Formula & Space group & Functional & Result \\
\hline
Ba6Bi2AsN & P2_1/c & r2SCAN+rVV10 shifted to the HSE06 gap & refractive index at long wavelengths 2.95; electronic permittivity 8.68; refractive index at 589 nm 3.89; birefringence at long wavelengths 0.082; birefringence at 589 nm 0.196; onset of direct absorption at 1 per μm 1.42 eV \\
SrIrF5 & C2/c & r2SCAN & electron mass (along c) 0.51 m_e; electron mass (along b) 30 m_e \\
CrRh5 & Cmmm & r2SCAN & nearest neighbours (Cr–Rh) 2.66 Å; nearest neighbours (Rh–Rh) 2.66 Å \\
TlCaSBr & R3m & r2SCAN + spin-orbit coupling & valence spin splitting 0.00 meV; conduction spin splitting 590 meV \\
Bi5Cu4S10 & C2/m & r2SCAN & bulk modulus 50 GPa \\
MgV4O8 & Cm & HSE06 & sizes of the largest moments within atomic spheres (V) 1.48 μB \\
La3Rh2Ge3 & Cmcm & r2SCAN & bulk modulus 78 GPa \\
CaTiIrO6 & P-31c & r2SCAN & electron density of states mass 5.9 m_e; effective density of conduction states at 300 K 3.6e+20 per cm³; distance to the next conduction band of its spin 0.00 eV; hole mass 7.9 m_e; hole density of states mass 9.6 m_e; effective density of valence states at 300 K 7.4e+20 per cm³ \\
SrCaPd2 & P4/mmm & r2SCAN & colour CIELAB (L*) 83; colour CIELAB (a*) -1; colour CIELAB (b*) 14; colour CIELAB (C*) 14 \\
gallium(I) chloride & C2/m & r2SCAN+rVV10 & hole density of states mass 1.2 m_e; effective density of valence states at 300 K 3.4e+19 per cm³; distance to the next valence band 2.75 eV \\
Sc2TaRu3 & Cmmm & r2SCAN & field gradient Vzz (Sc) -0.49 ×10²¹ V/m²; field gradient's asymmetry (Sc) 0.29; quadrupole coupling size (Sc) 2.60 MHz; highest NQR line (Sc) 0.551 MHz; field gradient Vzz (Ta) 6.74 ×10²¹ V/m²; field gradient's asymmetry (Ta) 0.39 \\
U3Ni4P4 & Immm & r2SCAN & formation energy -0.95 eV per atom \\
Gd2(CN2)3 & R-3c & r2SCAN & theoretical least direct gap 3.91 eV \\
BaIn2Sn2 & I4/mmm & r2SCAN & mean Bader charge (Ba) 1.32 e; mean Bader charge (In) -0.15 e; mean Bader charge (Sn) -0.50 e \\
Nb12ZnAl3 & Pmmm & r2SCAN & formation energy -0.17 eV per atom \\
Ba2MnThSe5 & Cmc2_1 & r2SCAN+rVV10 & sizes of spin moments (with spin-orbit coupling, Mn) 4.17 μB \\